First-principles data

We ran transition-state theory on ωB97M-V//r2SCAN+rVV10 on the reaction O-H* + Ru(tmm)(CO)3 → O-Ru(CO)3(tmm·H)* (Ru(tmm)(CO)3 = tricarbonyl(trimethylenemethane)ruthenium) on β-Si3N4(0001) with mixed OH/NH termination (6.0 and 6.0 groups per nm², respectively) (1.50 nm² surface unit cell, gas-phase pressure of 10 Pa) (remark: r2SCAN+rVV10 missed its lab check on sticking probabilities; a lower path may exist; the product can fall back, so it assumes a further step that takes 1 s; the slab has a lower form) and found that its base-10 logarithm of the per-site net rate in s⁻¹ at 150 °C, assuming no competing reactions is -10.3, its base-10 logarithm of the per-site net rate in s⁻¹ at 250 °C, assuming no competing reactions is -8.9, its base-10 logarithm of the per-site net rate in s⁻¹ at 350 °C, assuming no competing reactions is -9.6 and its base-10 logarithm of the per-site net rate in s⁻¹ at 450 °C, assuming no competing reactions is -10.2.
We ran transition-state theory on optB88-vdW//r2SCAN+rVV10 on the reaction SiH2I2 → SiH2I* + I* at a full inhibitor layer of butanethiol (bound by BuSH → C4H9S* + ½ H2; 6.1 per nm²) on bare Cu(111) (1.48 nm² cell, gas at 10 Pa) (remark: not checked against measurements; a higher saddle may lie on the way; no saddle was found; other bonds change too; the inhibitors move aside, over an unknown barrier; the product can fall back, so it assumes a further step that takes 1 s; the products lie above the transition state; with estimated vibrations) and found that its base-10 logarithm of the per-site net rate in s⁻¹ at 250 °C, assuming no competing reactions is -32.4, its base-10 logarithm of the per-site net rate in s⁻¹ at 400 °C, assuming no competing reactions is -27.9 and its base-10 logarithm of the per-site net rate in s⁻¹ at 550 °C, assuming no competing reactions is -25.0.
When the reaction Si-H* + BCl3 → Si-Cl* + BHCl2 on Si(100)-(2×1) with H-Si-Si-H surface dimers (one H per dimer atom) (1.18 nm² surface unit cell, gas-phase pressure of 10 Pa) is calculated with transition-state theory on HSE06-D3(BJ)//r2SCAN+rVV10 (remark: r2SCAN+rVV10 missed its lab check on sticking probabilities), the base-10 logarithm of the per-site net rate in s⁻¹ at 150 °C, assuming no competing reactions is -3.1, the base-10 logarithm of the per-site net rate in s⁻¹ at 250 °C, assuming no competing reactions is -2.4, the base-10 logarithm of the per-site net rate in s⁻¹ at 350 °C, assuming no competing reactions is -2.0 and the base-10 logarithm of the per-site net rate in s⁻¹ at 450 °C, assuming no competing reactions is -1.6.
We ran transition-state theory on optB88-vdW//r2SCAN+rVV10 on the reaction Hf(NMe2)4 → HfC8H24N4(H)* (in which the surface's O-H bond parts, with what it took from the surface in brackets; Hf(NMe2)4 = tetrakis(dimethylamido)hafnium) at a full inhibitor layer of 1,3-dimethylimidazol-2-ylidene (bound by IMe + H* → C5H9N2*; 0.8 per nm²) on a-HfO2 slab with 6.7 surface OH per nm² (1.19 nm² surface unit cell, gas-phase pressure of 10 Pa) (remark: not checked against measurements; crowded by its periodic images; one patch of a glass that a learned potential made; other bonds change too; the product can fall back, so it assumes a further step that takes 1 s; with estimated vibrations) and found that its base-10 logarithm of the per-site net rate in s⁻¹ at 150 °C, assuming no competing reactions is 4.1, its base-10 logarithm of the per-site net rate in s⁻¹ at 250 °C, assuming no competing reactions is 1.9 and its base-10 logarithm of the per-site net rate in s⁻¹ at 350 °C, assuming no competing reactions is -1.7.
We ran transition-state theory on r2SCAN+rVV10 on the reaction O-H* + Ru(EtCp)2 → O-Ru(EtCp)* + EtCpH (Ru(EtCp)2 = bis(ethylcyclopentadienyl)ruthenium) at a full inhibitor layer of bis(dimethylamino)dimethylsilane (bound by SiMe2(NMe2)2 + H* → SiC4H12N* + C2H7N; 2.1 per nm²) on amorphous SiO2 with 4.1 OH per nm² (1.45 nm² cell, gas at 10 Pa) (remark: not checked against measurements; one patch of a glass that a learned potential made; the slab has a lower form; with estimated vibrations) and found that its base-10 logarithm of the per-site net rate in s⁻¹ at 150 °C, assuming no competing reactions is -31.3, its base-10 logarithm of the per-site net rate in s⁻¹ at 250 °C, assuming no competing reactions is -25.9 and its base-10 logarithm of the per-site net rate in s⁻¹ at 350 °C, assuming no competing reactions is -22.3.
When the reaction Hf(OtBu)4 → C16H35HfO4* + H* (by C-H scission; Hf(OtBu)4 = tetrakis(tert-butoxo)hafnium) at a full inhibitor layer of butanethiol (bound by BuSH → C4H9* + S* + ½ H2; 2.7 per nm²), less one molecule per cell, on bare tungsten(110) (1.48 nm² surface unit cell, gas-phase pressure of 10 Pa) is calculated with transition-state theory on rev-vdW-DF2//r2SCAN+rVV10 (remark: not checked against measurements; assumes that the H is carried off; with estimated vibrations), the base-10 logarithm of the per-site net rate in s⁻¹ at 150 °C, assuming no competing reactions is -2.6, the base-10 logarithm of the per-site net rate in s⁻¹ at 250 °C, assuming no competing reactions is -3.5 and the base-10 logarithm of the per-site net rate in s⁻¹ at 350 °C, assuming no competing reactions is -4.1.
When the reaction [C2H3O2]* + Hf(NMe2)4 → NMe2* + [C2H3O2]Hf(NMe2)3* (Hf(NMe2)4 = tetrakis(dimethylamido)hafnium) at a full inhibitor layer of acetic acid (bound by AcOH + OH* → C2H3O2* + H2O; 5.6 per nm²) on Cu native-oxide surrogate, Cu2O(100) with 5.6 bridging OH per square nanometer (1.43 nm² surface unit cell, gas-phase pressure of 10 Pa) is calculated with transition-state theory on rev-vdW-DF2//r2SCAN+rVV10 (remark: not checked against measurements; an unconfirmed saddle; in the adsorbed product the ligand only bridges to the surface; the product can fall back, so it assumes a further step that takes 1 s; with estimated vibrations), the base-10 logarithm of the per-site net rate in s⁻¹ at 150 °C, assuming no competing reactions is -24.4, the base-10 logarithm of the per-site net rate in s⁻¹ at 250 °C, assuming no competing reactions is -23.5 and the base-10 logarithm of the per-site net rate in s⁻¹ at 350 °C, assuming no competing reactions is -22.9.
When the reaction O-H* + Ru(EtCp)(dmpd) → O-Ru(dmpd)* + EtCpH (Ru(EtCp)(dmpd) = (2,4-dimethylpentadienyl)(ethylcyclopentadienyl)ruthenium) on a-Ta2O5 slab with 4.7 surface OH per nm² (1.27 nm² surface unit cell, gas-phase pressure of 10 Pa) is calculated with transition-state theory on HSE06-D3(BJ)//r2SCAN+rVV10 (remark: r2SCAN+rVV10 missed its lab check on sticking probabilities; one patch of a glass that a learned potential made; the product can fall back, so it assumes a further step that takes 1 s; the saddle may be that of another motion; the slab has a lower form; with estimated vibrations), the base-10 logarithm of the per-site net rate in s⁻¹ at 150 °C, assuming no competing reactions is -9.6, the base-10 logarithm of the per-site net rate in s⁻¹ at 250 °C, assuming no competing reactions is -7.7, the base-10 logarithm of the per-site net rate in s⁻¹ at 350 °C, assuming no competing reactions is -8.2 and the base-10 logarithm of the per-site net rate in s⁻¹ at 450 °C, assuming no competing reactions is -8.0.